crystal  symmetry  theory  theoretical smallest direct gap [eV]
orthorhombic CaSr₃O₄  Cmmm, orthorhombic  B3LYP  5.202